compound, system, functional, remark, "thickness-extensional coupling factor squared, k_t² [%]"
wurtzite Al0.75Sc0.25N doped with Ca on 18.8% of cation sites and charge-compensated by vacancies on 6.25% of the N sites, "unstressed, disorder represented by a single Al27Sc12Ca9N45 quasirandom cell", DFT (r2SCAN), the same calculation in r2SCAN+rVV10 missed its lab check, 21.1
"(In, Y)-codoped w-AlN with In on 16.7% and Y on 16.7% of cation sites", "unstressed, disorder represented by a single Al32In8Y8N48 quasirandom cell", DFT (PBEsol), the same calculation in r2SCAN+rVV10 missed its lab check, 9.2
wurtzite AlN alloyed with Sb at 4.17% of the cation sites, "unstressed, disorder represented by a single Al46Sb2N48 quasirandom cell", DFT (PBEsol), the same calculation in r2SCAN+rVV10 missed its lab check, 3.3
"(Mg, Si)-codoped w-Al0.67Sc0.33N with Mg on 8.33% and Si on 8.33% of cation sites", "unstressed, disorder represented by a single Al24Sc16Si4Mg4N48 quasirandom cell", r²SCAN+rVV10, this method missed its lab check, 23.3
"(Zn, Si)-codoped w-GaN with Zn on 4.17% and Si on 4.17% of cation sites", "unstressed, disorder represented by a single Ga44Zn2Si2N48 quasirandom cell", DFT (r2SCAN), not checked against measurements, 1.4
yttrium-doped wurtzite AlN (25% of cation sites) with dopants only in alternate basal planes, "Al36Y12N48 supercell, zero stress", DFT (LDA), the same calculation in r2SCAN+rVV10 missed its lab check, 9.1
wurtzite AlN:B with 16.7% cation substitution and B columns running along the c axis, "Al40B8N48 supercell, zero stress", hybrid DFT (HSE06), the same calculation in r2SCAN+rVV10 missed its lab check, 6.5
"(Mg, Zr)-codoped w-GaN with Mg on 8.33% and Zr on 8.33% of cation sites", "(0001) film, εxx = εyy = +2%, single SQS cell (Ga40Mg4Zr4N48)", DFT (r2SCAN), not checked against measurements, 6.6
wurtzite GaN alloyed with La at 8.33% of the cation sites, "(0001) film, εxx = εyy = -1%, single SQS cell (Ga44La4N48)", r²SCAN+rVV10, not checked against measurements, 1.6
"(Zn, Hf)-codoped w-AlN with Zn on 16.7% and Hf on 16.7% of cation sites", "(0001) film, εxx = εyy = 0%, single SQS cell (Al32Zn8Hf8N48)", DFT (PBEsol), the same calculation in r2SCAN+rVV10 missed its lab check, 14.1
wurtzite Zn0.67Mg0.33O with Se on 2.08% of the anion sites, "stress-free, one quasi-random Zn32Mg16O47Se cell", hybrid DFT (HSE06), not checked against measurements, 11.2
"(Li, Si)-codoped w-GaN with Li on 8.33% and Si on 16.7% of cation sites", "unstressed, disorder represented by a single Ga36Si8Li4N48 quasirandom cell", hybrid DFT (HSE06), not checked against measurements, 1.7
wurtzite Al0.67Sc0.33N alloyed with B at 8.33% of the cation sites, "(0001) film, εxx = εyy = +2%, single SQS cell (Al28Sc16B4N48)", DFT (r2SCAN), the same calculation in r2SCAN+rVV10 missed its lab check, 23.2
wurtzite-type Al0.75Sc0.25N containing 2.08 at.% substitutional arsenic on an anion basis, "unstressed, disorder represented by a single Al36Sc12N47As quasirandom cell", DFT (LDA), the same calculation in r2SCAN+rVV10 missed its lab check, 17.2
wurtzite AlN alloyed with La at 4.17% of the cation sites, "unstressed, disorder represented by a single Al46La2N48 quasirandom cell", hybrid DFT (HSE06), the same calculation in r2SCAN+rVV10 missed its lab check, 7.0
wurtzite Al0.67Sc0.33N with Ca on 4.17% of the cation sites and Si on 4.17% of the cation sites, "stress-free, one quasi-random Al28Sc16Si2Ca2N48 cell", DFT (PBEsol), the same calculation in r2SCAN+rVV10 missed its lab check, 21.3
wurtzite GaN alloyed with Sc at 58.3% of the cation sites, "unstressed, disorder represented by a single Sc28Ga20N48 quasirandom cell", DFT (PBEsol), not checked against measurements, 45.3
wurtzite ZnO with Sn on 4.17% of the cation sites and compensating vacancies on 4.17% of the cation sites, "stress-free, one quasi-random Zn44Sn2O48 cell", DFT (r2SCAN), not checked against measurements, 15.6
"(Zn, Si)-codoped w-Al0.67Sc0.33N with Zn on 8.33% and Si on 8.33% of cation sites", "unstressed, disorder represented by a single Al24Sc16Si4Zn4N48 quasirandom cell", DFT (LDA), the same calculation in r2SCAN+rVV10 missed its lab check, 25.8
wurtzite Al0.83Sc0.17N alloyed with Ga at 33.3% of the cation sites, "unstressed, disorder represented by a single Al24Ga16Sc8N48 quasirandom cell", r²SCAN+rVV10, this method missed its lab check, 7.6
wurtzite AlN alloyed with Y at 8.33% of the cation sites, "(0001) film, εxx = εyy = +2%, single SQS cell (Al44Y4N48)", DFT (r2SCAN), the same calculation in r2SCAN+rVV10 missed its lab check, 13.4
wurtzite Al0.75Sc0.25N with Zn on 4.17% of the cation sites and O on 4.17% of the anion sites, "unstressed, disorder represented by a single Al34Sc12Zn2N46O2 quasirandom cell", DFT (PBEsol), the same calculation in r2SCAN+rVV10 missed its lab check, 17.8
wurtzite AlN with Gd on 8.33% of the cation sites, "(0001) film at -3% biaxial strain, one quasi-random Al44Gd4N48 cell", DFT (PBEsol), the same calculation in r2SCAN+rVV10 missed its lab check, 3.4
lanthanum-doped wurtzite AlN (16.7% of cation sites) with dopants only in alternate basal planes, "Al40La8N48 supercell, zero stress", DFT (PBEsol), the same calculation in r2SCAN+rVV10 missed its lab check, 4.6